Computed values

We ran GGA-PBEsol on Sc2O (space group P-3m1) and found that its formation enthalpy is -2.04 eV per atom. When Ir4Cu3 (space group R3, #146) (at 20 GPa) is calculated with r2SCAN+SOC, the mean atomic volume is 12.4 A^3/atom. When barium dicarbide (BaC2) (space group C2/c, #15) is calculated with PET-OMat-S (machine-learned potential), the mean atomic volume is 23.9 A^3/atom. When rock-salt indium monoarsenide (space group Fm-3m, #225) (uniaxially strained by -4.5% along [110], zero transverse strain) is calculated with r²SCAN, the D(E) averaged from about 0.2 eV below to about 0.2 eV above E_F is 0.501 states/eV per atom, the mean Fermi velocity ⟨v_F⟩ is 8.020 10⁵ m/s and the stress along the uniaxial loading direction (positive for tension) is -6.571 GPa. We ran GGA-PBEsol on CdBe4S2Se3 (space group Imm2, #44) and found that its calculated E_gap is 2.04 eV. When SrPbO2 (space group Pmmn, #59) is calculated with r²SCAN (remark: doubtful: two programs disagree under PBEsol), the directionally averaged hole effective mass (harmonic mean) is 1.398 m0. When Mo2RhCo (space group Pmmm) is calculated with BLYP, the calculated E_gap is 0.00 eV. When CaAlGa3O7 (space group P1, #1) is calculated with HSE, the calculated E_gap is 4.79 eV. We ran r²SCAN on Ti3SiGe4 (space group Amm2) (on the lattice of Sn3SiGe4) and found that its frequency of the lowest Γ-point optical mode (negative values denote imaginary frequencies) is -94.97 1/cm. When ordered Na0.5Li0.5BeSb (space group P-3m1, #164) (uniaxially strained by +1.2% along [11-20]) is calculated with AM05, the mean atomic volume is 19.7 A^3/atom. When InGaAl2N4 (space group Cm) is calculated with r²SCAN, the polycrystalline shear modulus in the Voigt-Reuss-Hill approximation is 98.90 GPa, the E_Hill is 251.8 GPa, the ν_VRH is 0.273, the theoretical Vickers hardness (H_v, empirical model) is 14.93 GPa and the aggregate compressional wave velocity V_P is 7.856 km/s. When AgBrCl (space group P21/m, #11) (uniaxially strained by +2% along [010], zero transverse strain) is calculated with r2SCAN+D3(BJ), the frequency of the lowest Γ-point optical mode (negative values denote imaginary frequencies) is 29.45 1/cm.